(0001) facet of hexagonal La2O3 bearing 10.0 hydroxyl (OH) groups per square nanometer, reaction Ru(tmm)(CO)3 → RuC7H6O3* (in which the surface's O-H bond parts; Ru(tmm)(CO)3 = tricarbonyl(trimethylenemethane)ruthenium), slab cell with a surface area of 1.20 nm²
functional: optB88-vdW//r2SCAN+rVV10
remark: r2SCAN+rVV10 missed its lab check on barriers; the slab has a lower form; the surface has many forms, and lower ones may exist
transition-state level, with the zero of energy at the separated reactants: -0.22 eV

amorphous Si3N4 with 4.3 NH2 and 4.3 NH per nm², reaction [C2H4S2]H* + Hf(NMe2)4 → [C2H4S2]Hf(NMe2)3* + HNMe2 (Hf(NMe2)4 = tetrakis(dimethylamido)hafnium) at a full inhibitor layer of 1,2-ethanedithiol (bound by ethanedithiol + NH2* → C2H5S2* + NH3; 3.4 per nm²), less one molecule per cell,, 1.16 nm² cell
functional: r2SCAN+rVV10
remark: not checked against measurements; its edge-sharing tetrahedra may be unusually reactive; one patch of a glass that a learned potential made; the reference layer relaxed to a lower form; the slab has a lower form
transition-state level, with the zero of energy at the separated reactants: -0.75 eV
energy barrier with respect to the adsorbed state: 0.22 eV
reaction energy from the separated reactants to the adsorbed products: -1.66 eV
reaction energy from the separated reactants to the separated products: -1.09 eV

Ru(0001) (clean surface), reaction Ru(tmm)(CO)3 → C7H5O3Ru* + H* (by C-H scission; Ru(tmm)(CO)3 = tricarbonyl(trimethylenemethane)ruthenium) at a full inhibitor layer of FC6H4NH2 (bound by FC6H4NH2 → C6H5NF* + ½ H2; 2.5 per nm²), less one molecule per cell,, slab cell with a surface area of 1.57 nm²
functional: r2SCAN+rVV10
remark: not checked against measurements; the top may be a constrained point on the way into the layer
transition-state level, with the zero of energy at the separated reactants: -0.23 eV
ΔE‡ shift of the TS level by the inhibitor (inhibited − uninhibited, best site on each): 3.40 eV

a-SiO2 slab with 4.1 surface OH per nm², reaction O-[C5H10F3Si]* + Ru(EtCp)2 → O-Ru(EtCp)* + [C5H10F3Si]EtCp (Ru(EtCp)2 = bis(ethylcyclopentadienyl)ruthenium) at a full inhibitor layer of (dimethylamino)dimethyl(3,3,3-trifluoropropyl)silane (bound by SiMe2(C2H4CF3)(NMe2) + H* → SiC5H10F3* + C2H7N; 2.1 per nm²), less one molecule per cell,, slab cell with a surface area of 1.45 nm²
functional: HSE06-D3(BJ)//r2SCAN+rVV10
remark: not checked against measurements; a higher saddle may lie on the way; an unconfirmed saddle; one patch of a glass that a learned potential made; the slab has a lower form
transition-state level, with the zero of energy at the separated reactants: 2.89 eV
energy barrier with respect to the adsorbed state: 4.09 eV

W(110) (clean surface), reaction [C6H5N]H* + Hf(OiPr)4 → [C6H5N]Hf(OiPr)3* + iPrOH (Hf(OiPr)4 = tetraisopropoxohafnium) at a full inhibitor layer of aniline (bound by aniline → C6H6N* + ½ H2; 2.7 per nm²), slab cell with a surface area of 1.48 nm²
functional: optB88-vdW//r2SCAN+rVV10
remark: not checked against measurements; an unconfirmed saddle
transition-state level, with the zero of energy at the separated reactants: -0.53 eV
energy barrier with respect to the adsorbed state: 1.09 eV

bare TiN(100), reaction [C11H19O2]* + Mo(CO)6 → [C11H19O2]Mo(CO)5* + CO at a full inhibitor layer of 2,2,6,6-tetramethyl-3,5-heptanedione (enol) (bound by Hthd → C11H19O2* + ½ H2; 1.7 per nm²), less one molecule per cell,, 1.78 nm² cell
functional: rev-vdW-DF2//r2SCAN+rVV10
remark: not checked against measurements; a lower path may exist; from a constrained structure, not a true saddle; its electronic state is in doubt
transition-state level, with the zero of energy at the separated reactants: 2.76 eV
energy barrier with respect to the adsorbed state: 3.83 eV

a-HfO2 slab with 6.7 surface OH per nm², reaction O-H* + ZnEt2 → O-ZnEt* + C2H6 (ZnEt2 = diethylzinc) at a full inhibitor layer of butanethiol (bound by BuSH + OH* → C4H9S* + H2O; 3.3 per nm²), less one molecule per cell,, slab cell with a surface area of 1.19 nm²
functional: rev-vdW-DF2//r2SCAN+rVV10
remark: not checked against measurements; one patch of a glass that a learned potential made
transition-state level, with the zero of energy at the separated reactants: 0.01 eV
energy barrier with respect to the adsorbed state: 0.56 eV
ΔE‡ shift of the TS level by the inhibitor (inhibited − uninhibited, best site on each): 0.19 eV
reaction energy from the separated reactants to the adsorbed products: -1.81 eV
reaction energy from the separated reactants to the separated products: -1.47 eV

Rh(111) (clean surface), reaction MoO2Cl2 → MoOCl2* + O* at a full inhibitor layer of butanethiol (bound by BuSH → C4H9S* + ½ H2; 7.0 per nm²), less one molecule per cell,, slab cell with a surface area of 0.99 nm²
functional: optB88-vdW//r2SCAN+rVV10
remark: not checked against measurements; an unconfirmed saddle; its electronic state is in doubt; r2SCAN+rVV10's magnetism here may be an artefact; the reference layer relaxed to a lower form
transition-state level, with the zero of energy at the separated reactants: 1.27 eV
energy barrier with respect to the adsorbed state: 2.08 eV
ΔE‡ shift of the TS level by the inhibitor (inhibited − uninhibited, best site on each): 2.32 eV

adsorbate-free amorphous Al2O3, reaction [C6H5N]H* + Ru(EtCp)2 → [C6H5N]Ru(EtCp)* + EtCpH (Ru(EtCp)2 = bis(ethylcyclopentadienyl)ruthenium) at a full inhibitor layer of aniline (bound by aniline → C6H6N* + H*; 2.7 per nm²), less one molecule per cell,, slab cell with a surface area of 1.11 nm²
functional: optB88-vdW//r2SCAN+rVV10
remark: not checked against measurements; one patch of a glass that a learned potential made
transition-state level, with the zero of energy at the separated reactants: 2.07 eV
reaction energy from the separated reactants to the adsorbed products: 0.74 eV
reaction energy from the separated reactants to the separated products: 1.62 eV

bare Cu(111), reaction [C6H6N]* + AlCl3 → Cl* + [C6H6N]AlCl2 at a full inhibitor layer of aniline (bound by aniline → C6H6N* + ½ H2; 5.4 per nm²), less one molecule per cell,, 1.48 nm² cell
functional: rev-vdW-DF2//r2SCAN+rVV10
remark: not checked against measurements; a lower path may exist
transition-state level, with the zero of energy at the separated reactants: 0.31 eV
energy barrier with respect to the adsorbed state: 1.16 eV

wurtzite CoO(0001) with 5.7 bridging OH per nm² (a model of cobalt's native oxide), reaction [C4H9O3P]* + Hf(NMe2)4 → NMe2* + [C4H9O3P]Hf(NMe2)3* (Hf(NMe2)4 = tetrakis(dimethylamido)hafnium) at a full inhibitor layer of butylphosphonic acid (bound by BuPO3H2 → PC4H10O3* + H*; 2.8 per nm²), less one molecule per cell,, 1.40 nm² cell
functional: rev-vdW-DF2//r2SCAN+rVV10
remark: not checked against measurements; from a constrained structure, not a true saddle; this method nearly closes the oxide's gap
transition-state level, with the zero of energy at the separated reactants: 0.11 eV

Co(0001) (clean surface), reaction Ru(acac)3 → C15H20O6Ru* + H* (by C-H scission; Ru(acac)3 = tris(acetylacetonato)ruthenium), slab cell with a surface area of 1.47 nm²
functional: r2SCAN+rVV10
remark: this method missed its lab check on barriers; a higher saddle may lie on the way
transition-state level, with the zero of energy at the separated reactants: -1.70 eV

Si0.5Ge0.5(100) with OH on each dimer's Si and H on its Ge, on alternate sides of the row, reaction O-[C3H9Si]* + MoCl5 → O-MoCl4* + [C3H9Si]Cl at a full inhibitor layer of (dimethylamino)trimethylsilane (bound by SiMe3(NMe2) + H* → SiC3H9* + C2H7N; 3.3 per nm²), less one molecule per cell,, slab cell with a surface area of 1.22 nm²
functional: r2SCAN+rVV10
remark: not checked against measurements; an electron may have moved between the precursor and the surface; one random arrangement of the alloy
transition-state level, with the zero of energy at the separated reactants: 1.24 eV
energy barrier with respect to the adsorbed state: 2.37 eV

a-WO3 with 4.1 OH/nm² (W native oxide model), reaction O-[C5H13O2Si]* + HfCl4 → O-HfCl3* + [C5H13O2Si]Cl at a full inhibitor layer of trimethoxy(propyl)silane (bound by Si(nPr)(OMe)3 + H* → SiC5H13O2* + CH4O; 2.0 per nm²), less one molecule per cell,, slab cell with a surface area of 1.46 nm²
functional: rev-vdW-DF2//r2SCAN+rVV10
remark: not checked against measurements; a higher saddle may lie on the way; an unconfirmed saddle; one patch of a glass that a learned potential made
transition-state level, with the zero of energy at the separated reactants: 1.16 eV
energy barrier with respect to the adsorbed state: 2.46 eV

bare Ta(110), reaction HfCl4 → HfCl3* + Cl* at a full inhibitor layer of aniline (bound by aniline → C6H6N* + ½ H2; 2.4 per nm²), less one molecule per cell,, 1.23 nm² cell
functional: rev-vdW-DF2//r2SCAN+rVV10
remark: not checked against measurements
transition-state level, with the zero of energy at the separated reactants: -2.41 eV
energy barrier with respect to the adsorbed state: 0.53 eV
ΔE‡ shift of the TS level by the inhibitor (inhibited − uninhibited, best site on each): 0.42 eV
reaction energy from the separated reactants to the adsorbed products: -2.42 eV